PBEsol ΔSCF on HSE06 geometries predicts that an O atom (bonded to 2 Ge at 1.74 to 1.77 Å with an angle of 128°; 3.2 Å from the defect's centre; 0.6 Å into the amorphous GeO2 from the interface) at a Ge dangling bond (backed by three Ge) with added F (charge 0; 0.7 Å into the Ge from the interface) in a stack of nitrided GeO2/Ge(001) (remark: atoms' shifts narrowly missed their lab check; one small model of the interface) has an O 1s chemical shift from the average binding energy in the bulk-like region of the amorphous GeO2 in the absence of the defect of -0.91 eV, an O 1s ΔBE (initial-state part, ref. mean BE inside a-GeO2 without the defect) of -0.30 eV and a core-hole relaxation contribution to the O 1s chemical shift vs. the defect-free a-GeO2 interior average of -0.61 eV.

r²SCAN predicts that N substituting for Si at the 90° Shockley partial in silicon (Si) [Fd-3m, cubic] (Burgers vector 1/6⟨112⟩, line along ⟨110⟩, glide plane (111), core structure: glide set, with the single-period reconstruction, one defect per 15.4 Å of line) (remark: this method missed its lab check; the clean core has a lower form, which was corrected for) has a defect–dislocation binding energy at EF = EV + 0.08 eV, positive for attraction of 1.28 eV and a defect–dislocation binding energy at EF = EV + 0.59 eV, positive for attraction of 1.52 eV.

r²SCAN+rVV10//rev-vdW-DF2 predicts that Mo(C6H6)2 on Si-terminated tetragonal MoSi2(112) in the presence of preadsorbed hydrogen (4.8 × 10¹⁴ atoms/cm²) (1.65 nm² cell) (remark: the same calculation in rev-vdW-DF2 missed its lab check on clean surfaces) has an Ead (negative = bound) of -1.22 eV and an E_ads − E_ads(clean surface), positive if weaker of -0.10 eV.

HSE predicts that Ge on Al's site next to Mg on Al's site in wurtzite AlN [P63mc] (charge +1, spin 1/2, about Cs symmetry, nucleus: Al with 4 N at 1.89 Å, 2.86 Å from the atom with the most spin) has an aluminum-27 nuclear quadrupole coupling eQV_zz/h of 1.05 MHz, an electric field gradient asymmetry parameter of 0.08, a ∫(ρ↑ − ρ↓) dV over the atom's Voronoi cell of -0.005 electrons, a Ns↑ − Ns↓ in the atom's PAW sphere of 0.001 electrons, an integrated p spin density inside the atomic PAW sphere of -0.002 electrons and an atomic d spin population ρd (PAW sphere) of -0.001 electrons.

PBEsol on r²SCAN geometries predicts that a primary knock-on tellurium atom in antimony(III) telluride (Sb2Te3) (tetradymite structure, bonded to 3 Sb, 140-atom cell at 0 K, at r2SCAN+rVV10's lattice, kicked about 3° off [0001], 53° from pointing at a bonded neighbour, on a line that passes 2.3 Å from the Te atom 3.8 Å ahead, one trajectory after a recoil of 11.9 eV) (remark: not checked against measurements) has a maximum potential energy along the trajectory relative to the perfect crystal of 7.68 eV.

ωB97X-D3(BJ) gives the reactant complex of the gas-phase oxidative addition Ru(Me-amd)2(CO) + CH3OH → RuH(Me-amd)2(CH3O)(CO) (singlet; Me-amd: N,N'-dimethylacetamidinate) a scissile O–H bond distance of 0.97 Å, an O-H Mayer bond order (bond broken by the reaction) of 0.93, a Ru–O distance (bond formed in the reaction) of 2.23 Å, a Mayer bond order of the new Ru–O bond made by the reaction of 0.28, a Ru–H distance (bond formed in the reaction) of 2.48 Å and a Mayer bond order of the new Ru–H bond made by the reaction of 0.04.

PBEsol on HSE06 geometries gives an Al–H defect pair (Al_{Ti}–H_{i}) in rutile titania (charge +1, spin 1/2, about C1 symmetry, nucleus: O with 3 Ti at 1.90 to 2.12 Å, 2.73 Å from the atom with the most spin) an isotropic hyperfine parameter a for ¹⁷O of -3.75 MHz, an anisotropic ¹⁷O hyperfine coupling constant b (A∥ = a + 2b) of -6.10 MHz and a ∫(ρ↑ − ρ↓) dV over the atom's Voronoi cell of 0.038 electrons.

r²SCAN gives interstitial I in TiC [Fm-3m] (most stable site, I takes a site of C and pushes that atom out, I next to 6 Ti and 13 C, host C displaced off the lattice sites, I taken from HI with release of H2) (remark: not checked against measurements; the small cell strains the interstitial, raising its energy) a solution energy E_sol excluding zero-point energy of 9.83 eV and a dissolution energy including zero-point vibrational energy of 9.86 eV.

PBE0-D3(BJ)/SMD//B3LYP-D4 gives the aqueous cleavage of the Ge-O bond of Ge(GeH3)3-OH (a cluster model of germanium) by OH⁻ (3 further explicit waters, etchant at 1 mol/L, associative path) (remark: this method missed its lab check; rough, as its top isn't a saddle) a ΔG‡(25 °C, largest rise from reactants or any earlier minimum) of 40.2 kJ mol⁻¹ and a decadic logarithm of the Eyring–Polanyi rate per bond in s⁻¹ at 25 °C with etchant at 1 mol dm⁻³ of 5.7.

HSE06 on r²SCAN+rVV10 geometries predicts that a 3R-like WSi2N4 homobilayer with the stacking sequence AbBcBbA BcCaCcB (under a vertical pressure of 2 GPa, sites lettered from the bottom, anions in capitals) (remark: not checked against measurements) has a calculated energy gap of 2.50 eV.

HSE06 (partly with r²SCAN force constants) + T-matrix and Boltzmann transport predicts that Sn at the Te position (Sn_{Te}) in zinc telluride (ZnTe) (charge -2, no free-carrier scattering) (remark: the same calculation in r2SCAN missed its lab check on dopants that give free carriers; the defect's scattering is probably a little low; the change in the bonds probably reaches beyond the atoms calculated) has a lattice contribution to the thermal conductivity at 300 K with 1 × 10¹⁷ defects per cm³ of 17.9 W/(m K), a lattice thermal conductivity at 300 K for a defect concentration of 1 × 10¹⁸ cm⁻³ of 17.9 W/(m K), a lattice thermal conductivity at 300 K for a defect concentration of 1 × 10¹⁹ cm⁻³ of 17.2 W/(m K), a lattice heat conductivity for 1 × 10²⁰ defects per cubic centimetre at 300 K of 13.2 W/(m K) and a kL (300 K, defect conc. 1e21 cm⁻³) of 5.99 W/(m K).

r²SCAN on HSE06 geometries gives Hf at the Al position (Hf_{Al}) in θ-aluminum oxide [C2/m, monoclinic] (charge 0, spin 1/2, on the Al site with 6 O at a mean 1.93 Å, about Cs symmetry, nucleus: Hf with 6 O at 2.04 to 2.25 Å, part of the defect and with the most spin) a ∫(ρ↑ − ρ↓) dV over the atom's Voronoi cell of 0.420 electrons.

HSE06-D3(BJ) on r²SCAN+rVV10 geometries predicts that a bilayer of H-WSeTe (Se-W-Te from the bottom) sliding from AbA BcB to AbA CaC stacking (sites lettered from the bottom, anions in capitals) (remark: not checked against measurements) has a change in the electrostatic potential step (top vacuum minus bottom vacuum) of 92.8 mV and a switchable 2D polarization (half the absolute change in out-of-plane dipole moment per unit area) of 0.411 pC/m.

r²SCAN gives an Al–Si defect pair (Al_{Ga}–Si_{Ga}) in monoclinic gallium(III) oxide (charge +1, at a 6-fold site of Ga and a 4-fold site of Ga, Cs symmetry, local vibrational mode: the 2nd highest of 4) (remark: its lab check passed, but had no case like this) a ²⁸Si→³⁰Si isotope shift of the harmonic frequency for the defect's Si atom of -11.7 cm^-1.

ωB97M-V//ωB97X-D3(BJ) gives gaseous Nb(O)HEt (name: ethylhydridooxoniobium) (remark: not checked against measurements) an ionization energy (adiabatic) of 7.16 eV.

GGA-PBEsol gives the band of the O-H stretch of OH bonded to Sn (one mode per cell) at the reacting site after the step Sn-O-H* + HfCl4 → Sn-O-HfCl3* + HCl (earlier: SnCl4 binds at O-H and loses Cl as HCl, then H2O replaces the grafted group's Cl with OH, releasing HCl (three times)) on hydroxylated α-cristobalite SiO2(101) (single silanols, 4.9 OH/nm²) (1.6 nm² cell) (remark: not checked against measurements; the product may have lower forms; rough, from few k-points) a total in-plane IR intensity per cell (both components added) of 110 km/mol.